First-principles data

r²SCAN+U with the gap of HSE06, with independent particles run on RhVO4 (rhodium orthovanadate) in P4_3, #78 finished: 365 nm k value of the film = 1.89, film refractive index at 365 nm = 2.62
r²SCAN, with independent particles run on CrMn4Cu2Al5Si6 in P4mm, #99 finished: 365 nm k value of the film = 2.40, film refractive index at 365 nm = 3.93
r²SCAN, with independent particles run on Mo3Al2Ge4 in C2 finished: 365 nm k value of the film = 2.45, film refractive index at 365 nm = 3.88
r²SCAN, with independent particles run on TaMo4N3 in P-6m2, #187 finished: 365 nm k value of the film = 2.74, film refractive index at 365 nm = 3.43
r²SCAN, with independent particles run on TaNb2VIr4Ge4 in Pm, #6 finished: 365 nm k value of the film = 2.65, film refractive index at 365 nm = 2.98
r²SCAN with the gap of HSE06, with independent particles run on ScHf2Ir2PtSnBiTe in Cm, #8 finished: 365 nm k value of the film = 2.40, film refractive index at 365 nm = 4.06
r²SCAN+rVV10, with independent particles run on Ga8Bi3Sb5 in Pm finished: 365 nm k value of the film = 3.24, film refractive index at 365 nm = 3.21
r²SCAN+rVV10, with independent particles run on ordered Hg0.5Cd0.5As2 in F222, #22 finished: 365 nm k value of the film = 2.60, film refractive index at 365 nm = 3.12
r²SCAN with the gap of HSE06, with independent particles run on ZrCoAs in F-43m finished: 365 nm k value of the film = 2.66, film refractive index at 365 nm = 4.68
r²SCAN, with independent particles run on pyrite-type palladium diselenide finished: 365 nm k value of the film = 1.91, film refractive index at 365 nm = 2.20